Calculated properties

| Formula | Case | Theory | Remark | Initial-state chemical shift of the Zn 1s binding energy from its mean in the defect-free film [eV] | Initial-state chemical shift of the Zn 1s XPS binding energy from the same atom's defect-free value [eV] |
|---|---|---|---|---|---|
| indium zinc oxide (amorphous, 1 In per 3 Zn) | Zn atom (bonded to 4 O; 3.36 Å from the defect) at an O vacancy holding two H (charge 0; as two H on metals; the missing O was bonded to 1 In and 3 Zn; nearest metals Zn at 1.9 Å, Zn at 2.1 Å, Zn at 2.2 Å, In at 2.3 Å and Zn at 3.0 Å) | r2SCAN | not checked against measurements; a learned potential made the glass; with the core hole its sign may differ | -0.05 | 0.06 |
| In-Ga-Zn oxide (amorphous, 1:2:1 metal atomic ratio) | Zn atom (bonded to 4 O; 3.92 Å from the defect) at interstitial H (charge -1; as H on metal; nearest metals Zn at 1.5 Å, Ga at 2.1 Å, In at 3.3 Å, Zn at 3.4 Å and Ga at 3.5 Å) | r2SCAN | not checked against measurements; a learned potential made the glass; usually not the lowest form at this charge; includes a lasting rearrangement of the glass; without the cell's charged background, about 0.2 eV higher per unit of positive charge; with the core hole its sign may differ | 0.10 | 0.03 |
| In-Ga-Zn oxide (amorphous, 1:3:6 metal atomic ratio) | Zn atom (bonded to 5 O; 3.86 Å from the defect) at an O vacancy (charge +2; the missing O was bonded to 4 Zn; nearest metals Zn at 2.2 Å, Zn at 2.3 Å, Zn at 2.5 Å, Zn at 2.6 Å and Zn at 2.7 Å) | r2SCAN | not checked against measurements; a learned potential made the glass; without the cell's charged background, about 0.2 eV higher per unit of positive charge; with the core hole its sign may differ | 0.17 | 0.18 |
| In-Ga-Zn oxide (amorphous, 2:1:1 metal atomic ratio) | Zn atom (bonded to 3 O and 1 H; to 5 O without the defect; 1.88 Å from the defect) at an O vacancy holding two H (charge 0; as two H on metals; the missing O was bonded to 2 Ga and 1 Zn; nearest metals Ga at 1.9 Å, Zn at 1.9 Å, Ga at 2.2 Å, Ga at 2.8 Å and In at 3.6 Å) | r2SCAN | not checked against measurements; a learned potential made the glass; includes a lasting rearrangement of the glass; with the core hole its sign may differ | 0.53 | 0.25 |
| gallium zinc oxide (amorphous, 1 Ga per 5 Zn) | Zn atom (bonded to 3 O and 1 H; to 4 O without the defect; 1.74 Å from the defect) at an O vacancy holding one H (charge -1; as H on metal; the missing O was bonded to 1 Ga and 2 Zn; nearest metals Zn at 1.8 Å, Zn at 2.1 Å, Zn at 2.7 Å, Zn at 2.7 Å and Ga at 2.9 Å) | r2SCAN | not checked against measurements; a learned potential made the glass; metals trap two of the electrons, and in HSE06 such forms are almost never as stable as charge +1; without the cell's charged background, about 0.2 eV higher per unit of positive charge; with the core hole its sign may differ | 0.06 | 0.45 |
| a-InGaZnO$_{4}$ | Zn atom (bonded to 4 O; 3.77 Å from the defect) at an O vacancy holding one H (charge -1; as H on metal; the missing O was bonded to 3 In; nearest metals In at 1.9 Å, In at 2.0 Å, In at 2.2 Å, Zn at 3.0 Å and In at 3.1 Å) | r2SCAN | not checked against measurements; a learned potential made the glass; it may ionize in a larger cell; metals trap two of the electrons, and in HSE06 such forms are almost never as stable as charge +1; without the cell's charged background, about 0.2 eV higher per unit of positive charge; with the core hole its sign may differ | 0.39 | -0.09 |
| gallium zinc oxide (amorphous, 1 Ga per 2 Zn) | Zn atom (bonded to 4 O; 3.92 Å from the defect) at an O vacancy holding two H (charge 0; as two H on metals; the missing O was bonded to 2 Ga and 1 Zn; nearest metals Ga at 1.8 Å, Zn at 2.0 Å, Zn at 2.5 Å, Zn at 2.6 Å and Zn at 3.5 Å) | r2SCAN | not checked against measurements; a learned potential made the glass; includes a lasting rearrangement of the glass; with the core hole its sign may differ | -0.09 | 0.06 |
| In-Ga-Zn oxide (amorphous, 2:1:2 metal atomic ratio) | Zn atom (bonded to 4 O; 2.86 Å from the defect) at interstitial H (charge -1; as a hydroxyl; nearest metals Zn at 2.6 Å, In at 2.7 Å, In at 2.7 Å, Zn at 2.9 Å and In at 2.9 Å) | r2SCAN | not checked against measurements; a learned potential made the glass; it may ionize in a larger cell; metals trap two of the electrons, and in HSE06 such forms are almost never as stable as charge +1; without the cell's charged background, about 0.2 eV higher per unit of positive charge; with the core hole its sign may differ | -0.14 | 0.01 |